Computed values

r²SCAN on r²SCAN+rVV10 geometries gives a surface W atom (bonded to 10 W, and to 3 C of the adsorbate; 0.1 Å above the adsorbate-free surface's top heavy atom) beside reacted PhSH (split into C6H5S (on W) and H (on W)) on uncovered (110) face of tungsten (at a coverage of 0.88/nm²) (remark: other products may be lower) a Bader atomic charge q(W) in the electronic ground state of 0.32 e and a net Bader charge of the core-ionized tungsten atom, core-hole charge included of -0.28 e.
r²SCAN predicts that a W atom (bonded to 2 O at 2.06 to 2.43 Å and 8 W at 2.60 to 3.27 Å; in the electrode's outer plane) in a stack of monoclinic HfO2(010) between W(110) electrodes with 5.6 more O per nm² (remark: one small model of the interface) has a net atomic charge of W from Bader analysis of the ground state of 0.41 e.